DFT results

Co on Ge's site at the 90° Shockley partial in Ge (Fd-3m) (Burgers vector 1/6⟨112⟩, line along ⟨110⟩, glide plane (111), core structure: glide set, with the double-period reconstruction, one defect per 16.1 Å of line) was studied in dielectric-dependent r²SCAN hybrid on r²SCAN geometries (remark: the same calculation in r2SCAN missed its lab check in Si; an electronic state is unsure), where its segregation energy from the bulk (charge state -2) to the dislocation core (charge state -1), Fermi level at mid-gap, sign chosen so that positive means attraction equals 0.75 eV.
Within r²SCAN+rVV10//rev-vdW-DF2, Ru(CO) on O/Ru(0001) at an O precoverage of 9.8 atoms/nm² (periodic surface cell of 1.02 square nanometres) (remark: the same calculation in rev-vdW-DF2 missed its lab check on clean surfaces) is found to have a ΔE_form (ref. Ru(s), CH4(g), H2O(g), H2(g)) of 3.36 eV and a ΔE_ads relative to the clean surface (positive = weaker adsorption) of 0.92 eV.